r2SCAN+rVV10 predicts that TiIn2Se5 (P-1) has a shear modulus of 20 GPa and a Young's modulus of 52 GPa. r2SCAN gives Cu3Li3As2S8 (P-4) a shear modulus of 24 GPa and a Young's modulus of 64 GPa. r2SCAN+rVV10 gives ordered Hf0.5Zr0.5O2 (P-4m2) a shear modulus of 74 GPa and a Young's modulus of 198 GPa. r2SCAN gives LiNbO3-type TiNiO3 a shear modulus of 81 GPa and a Young's modulus of 214 GPa. r2SCAN+rVV10 gives Cd2AsI (P-4m2) a shear modulus of 11 GPa and a Young's modulus of 31 GPa. r2SCAN+rVV10 predicts that Mo3W3Cs2Te6 (P-6) has a shear modulus of 19 GPa and a Young's modulus of 47 GPa. r2SCAN predicts that Pt8AsS15 (P2/m) has a shear modulus of 26 GPa and a Young's modulus of 67 GPa. r2SCAN predicts that BeTaB (I-4m2) has a shear modulus of 235 GPa and a Young's modulus of 539 GPa. r2SCAN+rVV10 gives Ga3N2O2F11 (C2/m) a shear modulus of 36 GPa and a Young's modulus of 91 GPa. r2SCAN+rVV10 predicts that In2GeCl6 (Fm-3m) has a shear modulus of 12 GPa and a Young's modulus of 30 GPa. r2SCAN+U predicts that alpha-TiO has a shear modulus of 110 GPa and a Young's modulus of 275 GPa. PBEsol gives InCd3Ag3 (Ama2) a shear modulus of 24 GPa and a Young's modulus of 66 GPa. r2SCAN+U gives FeAsO4 (I41md) a shear modulus of 105 GPa and a Young's modulus of 269 GPa. r2SCAN predicts that Au2Pd7Y3 (I4/mmm) has a shear modulus of 57 GPa and a Young's modulus of 150 GPa. r2SCAN predicts that SrSnV2WO11 (Cc) has a shear modulus of 34 GPa and a Young's modulus of 85 GPa. r2SCAN predicts that AgYO2 (R-3m) has a shear modulus of 31 GPa and a Young's modulus of 85 GPa. r2SCAN+U predicts that VIrO4 (I41md) has a shear modulus of 113 GPa and a Young's modulus of 297 GPa. r2SCAN+U predicts that Be5Cu2SiO8 (P2/m) has a shear modulus of 115 GPa and a Young's modulus of 292 GPa. PBEsol predicts that Ta4O (I4/mmm) has a shear modulus of 92 GPa and a Young's modulus of 244 GPa. r2SCAN predicts that ThPdSn (F-43m) has a shear modulus of 45 GPa and a Young's modulus of 117 GPa. r2SCAN gives GaCdSbS (Pmn21) a shear modulus of 26 GPa and a Young's modulus of 68 GPa. r2SCAN predicts that FeDyB4 (Cmmm) has a shear modulus of 192 GPa and a Young's modulus of 439 GPa. r2SCAN predicts that Sr3LaO4 (Pm-3m) has a shear modulus of 62 GPa and a Young's modulus of 155 GPa. r2SCAN+rVV10 predicts that Sn4Cu8Mg8LiGe4 (F-43m) has a shear modulus of 40 GPa and a Young's modulus of 102 GPa. r2SCAN predicts that Ti3PbO7 (C2) has a shear modulus of 63 GPa and a Young's modulus of 167 GPa. r2SCAN gives ScYTe3Se (P-1) a shear modulus of 23 GPa and a Young's modulus of 59 GPa. r2SCAN predicts that Al2La3I4 (P3m1) has a shear modulus of 11 GPa and a Young's modulus of 27 GPa. r2SCAN predicts that Pt3PbO7 (R-3) has a shear modulus of 25 GPa and a Young's modulus of 64 GPa. r2SCAN+rVV10 predicts that PtBi4Te3 (R3m) has a shear modulus of 15 GPa and a Young's modulus of 40 GPa. r2SCAN gives NaSbS2 (R-3m) a shear modulus of 29 GPa and a Young's modulus of 73 GPa. r2SCAN+U predicts that Mo5GdO8 (P21/c) has a shear modulus of 57 GPa and a Young's modulus of 146 GPa. r2SCAN predicts that Mo4Na3O12 (Im-3) has a shear modulus of 102 GPa and a Young's modulus of 250 GPa.